With r2SCAN+rVV10//rev-vdW-DF2, we obtain for Ir(CH2CHCCH2)(ads) → Ir(ads) + CH2CHCCH2(ads) on Ir(211) (remark: this method puts whole depositions too far uphill) a reaction energy at infinite separation of the adsorbed species of 0.06 eV.
With RPBE//rev-vdW-DF2, we obtain for NH3* → NH2* + H* on Ru(10-15) precovered with 5.9 C2H5/nm² (periodic surface cell of 1.35 square nanometres) (remark: not checked against measurements; the layer rearranges into a lower form than its reference; the layer has a lower arrangement that the search missed; the search may have missed a lower arrangement of the layer) a reaction energy at infinite separation of the adsorbed species of -0.44 eV.
With r2SCAN+rVV10//rev-vdW-DF2, we obtain for the MoO2F2* + Al* → MoO2F* + AlF* step on the (110) surface of Mo (remark: this method puts whole depositions too far uphill) a reaction energy at infinite separation of the adsorbed species of -0.98 eV.
Calculations on the reaction Mo(cht)(CO)3 → Mo(cht)(CO)2* + CO* (Mo(cht)(CO)3 = tricarbonyl(cycloheptatriene)molybdenum) at a full inhibitor layer of acetic acid (bound by AcOH → C2H3O2* + ½ H2; 7.4 per nm²), less one molecule per cell, on bare W(110) (1.48 nm² cell) with optB88-vdW//r2SCAN+rVV10 (remark: not checked against measurements) yield a final-state energy with products adsorbed, relative to reactants at infinite separation of -0.53 eV.
Calculations on the reaction O-H* + MoO2Cl2 → O-MoO2Cl* + HCl at a full inhibitor layer of acetic acid (bound by AcOH + OH* → C2H3O2* + H2O; 3.4 per nm²), less one molecule per cell, on OH-terminated amorphous SiO2 (4.1 OH nm⁻²) (1.45 nm² periodic slab model) with optB88-vdW//r2SCAN+rVV10 (remark: not checked against measurements; one patch of a glass that a learned potential made; the slab has a lower form) yield a final-state energy with products adsorbed, relative to reactants at infinite separation of -0.43 eV.
Calculations on the reaction CH3OH* → CH2OH* + H* on Al-terminated Al3Ti(110) with optB88-vdW//rev-vdW-DF2 (remark: not checked against measurements) yield a reaction energy at infinite separation of the adsorbed species of 0.32 eV.
With optB88-vdW//r2SCAN+rVV10, we obtain for the reaction N-H* + Ru(EtCp)(dmpd) → N-Ru(EtCp)* + Hdmpd (Ru(EtCp)(dmpd) = (2,4-dimethylpentadienyl)(ethylcyclopentadienyl)ruthenium) at a full inhibitor layer of acetylacetone (enol) (bound by Hacac + NH2* → C5H7O2* + NH3; 3.4 per nm²), less one molecule per cell, on non-crystalline Si3N4 with 4.3 surface NH2 and 4.3 surface NH per square nanometer (1.16 nm² periodic slab model) (remark: not checked against measurements; its edge-sharing tetrahedra may be unusually reactive; one patch of a glass that a learned potential made; the slab has a lower form) a final-state energy with products adsorbed, relative to reactants at infinite separation of 1.54 eV.
Calculations on the reaction O-Hf(NEtMe)3* → O-HfH(NEtMe)2* + MeN=CHMe (β-hydride elimination; following O-H* + Hf(NEtMe)4 → O-Hf(NEtMe)3* + HNEtMe; the grafted Hf is bonded to two O of the surface) on hydroxylated monoclinic HfO2(-111), with 2.3 terminal OH and 2.3 bridging OH per nm² (1.31 nm² cell) with rev-vdW-DF2//r2SCAN+rVV10 (remark: not checked against measurements) yield a reaction energy with products at infinite separation of 2.08 eV, a reaction energy to separated products at the most favourable site found of 1.72 eV, a ΔE(ads. products), pre-desorption reaction energy of 1.62 eV and an energy needed to release the adsorbed product into the gas phase of 0.46 eV.
Calculations on the dissociation of adsorbed Ta(NH2)F to adsorbed TaF and NH2 on N-terminated ε-TaN(10-11) with RPBE//rev-vdW-DF2 (remark: this method puts whole depositions too far uphill) yield a reaction energy at infinite separation of the adsorbed species of -0.05 eV.
With RPBE//rev-vdW-DF2, we obtain for the reaction HCHO* → CH2* + O* on Si-terminated MnP-type RhSi(011) (axes b < a < c) (remark: not checked against measurements) a reaction energy at infinite separation of the adsorbed species of 0.35 eV.
Calculations on the splitting of surface-bound MoOBr2 into surface-bound MoBr2 and one oxygen adatom on the (001) face of beta-Mo2N terminated by molybdenum and nitrogen with rev-vdW-DF2 (remark: this method puts whole depositions too far uphill) yield a reaction energy at infinite separation of the adsorbed species of 0.21 eV.
Calculations on the etch step (*Si)2(*SiH)GeH + H(g) → (*Si)(*SiH)GeH2 + *Si• (H• breaking the Ge-Si back bond, from the Ge side) on Si0.5Ge0.5(100)-(2×1) with its dimer atoms each bearing one H (bonded neighbors of one Ge in the initial state: H (1.54 Å), Si (2.40 Å), Si (2.41 Å), Si (2.44 Å), lateral cell area 1.22 nm²) with HSE06-D3(BJ)//r2SCAN+rVV10 with a CCSD(T) cluster correction (remark: not checked against measurements; one random arrangement of the alloy) yield an energy of the product relative to the separated reactants of -0.78 eV.